Calculations on MgGaSbS (space group R3m) (fixed CdGaSbS cell) with WC yield a calculated band gap Eg of 0.76 eV.
With TASK, we obtain for the lithium tin bromide Li2SnBr6 (space group P-31m) a calculated band gap Eg of 2.58 eV.
Calculations on rock-salt zinc sulfide (space group Fm-3m) (ε_biax = -2.4% in the (001) plane) with BEEF-vdW yield a calculated band gap Eg of 0.00 eV. Experiment gives unstrained ZnS (phase not stated) a band gap of 3.68 eV (bulk, approximate value).
With r2SCAN meta-GGA, we obtain for Cd7Se5Te2 (space group R3m) a calculated band gap Eg of 0.52 eV.
With TM, we obtain for A-type yttrium oxide (space group P-3m1) a calculated band gap Eg of 4.13 eV. Experiment gives Y2O3 (cubic, Ia-3) a band gap of 5.6 eV.
Calculations on intermetallic ScTiPd6 (space group P4/mmm) with OFR2 yield a calculated band gap Eg of 0.00 eV.
With HSE06 hybrid DFT, we obtain for MgAg2SnS4 (space group P-42m) a calculated band gap Eg of 1.70 eV.
Calculations on In3Ga2P2Bi3 (space group R3m) (fixed In3Ga2P2Sb3 cell) with r2SCAN meta-GGA yield a calculated band gap Eg of 0.00 eV.
With HSE06 hybrid DFT, we obtain for CdTeMoO6 (space group P-421m) (+2% uniaxial strain along [110]) a calculated band gap Eg of 4.29 eV. Experiment gives unstrained CdTeMoO6 (tetragonal, P-421m) a band gap of 3.59 eV.
With HSE06+D3, we obtain for As2Se3 (arsenic triselenide) (space group C2/m) (external pressure of 4.5 GPa) a calculated band gap Eg of 0.75 eV. Measurements on As2Se3 (amorphous) at ambient pressure find an optical gap of 1.7 eV (optical absorption edge).
With TPSSh, we obtain for CaTiCl6 (space group R-3) a calculated band gap Eg of 3.06 eV.
Calculations on C18H12N6NiS4 (space group P-1) (external pressure of 3 GPa) with HSE06+D3(BJ) yield a calculated band gap Eg of 1.98 eV.
With HSE06 hybrid DFT, we obtain for the scandium platinum silicide Sc5Pt4Si (space group P4/mmm) a calculated band gap Eg of 0.00 eV.
Calculations on GeCl2Br2 (space group C2/c) (external pressure of 6 GPa) with DD-RSH-CAM yield a calculated band gap Eg of 5.55 eV.
With HSE06+D3, we obtain for C6Br6 (space group P2_1/c) (ε_biax = -1.5% in the (100) plane) a calculated band gap Eg of 3.58 eV.
With BLYP+D3, we obtain for C28H24N2O4S4 (space group P-1) a calculated band gap Eg of 1.25 eV.
With B3LYP, we obtain for the tin cadmium sulfide SnCd3S4 (space group Pm) a calculated band gap Eg of 2.01 eV.
With PBEsol+DMFT, we obtain for the calcium manganese phosphide CaMn2P2 (space group I4/mmm) (ε_biax = +1% in the (001) plane) a calculated band gap Eg of 0.00 eV.
With PBEsol+SOC, we obtain for intermetallic RhCo2Pt2 (space group C2/m) a calculated band gap Eg of 0.00 eV.
With DFT (PBEsol), we obtain for intermetallic AgCu (space group R-3m) (under uniaxial strain of +1.5% in the [0001] direction) a calculated band gap Eg of 0.00 eV.
Calculations on C23H12F3NO6S4 (space group P-1) with DFT-LDA yield a calculated band gap Eg of 0.89 eV.
Calculations on the lanthanum copper oxide La3CuO6 (space group P2/m) with PBEsol0 yield a calculated band gap Eg of 2.95 eV.
With DFT-LDA, we obtain for C2H7N3O2 (space group P-1) a calculated band gap Eg of 3.55 eV.
With r2SCAN+rVV10, we obtain for C3H5AuClN (space group P2_1/m) (external pressure of 1 GPa) a calculated band gap Eg of 3.51 eV.
With HSE06 hybrid DFT, we obtain for intermetallic Pt6GaSn (space group Fm-3m) (external pressure of 3 GPa) a calculated band gap Eg of 0.00 eV.
With HSE06 hybrid DFT, we obtain for MgP2O6 (space group C2/m) a calculated band gap Eg of 7.14 eV.
Calculations on the uranium ruthenium boride URuB4 (space group Cmmm) (under uniaxial strain of +1% in the [001] direction) with HSE06 hybrid DFT yield a calculated band gap Eg of 0.00 eV.
With r2SCAN meta-GGA, we obtain for La2AlLuO6 (space group Pm) (+1% uniaxial strain along [001]) a calculated band gap Eg of 3.74 eV.
Calculations on Pt5PdS12 (space group C2/m) (+1.6% uniaxial strain along [100], other dimensions held) with r2SCAN+rVV10 yield a calculated band gap Eg of 0.77 eV.
Calculations on the strontium niobium selenide SrNb2Se6 (space group P-31m) with M06-SX yield a calculated band gap Eg of 1.48 eV.
With DFT (PBEsol), we obtain for ordered Cs0.5Na0.5BiTi2O6 (space group Amm2) (ε_biax = -1.5% in the (001) plane) a calculated band gap Eg of 2.33 eV.
Calculations on intermetallic Sc3RuIr2Ga3 (space group P-62m) with DFT-LDA yield a calculated band gap Eg of 0.00 eV.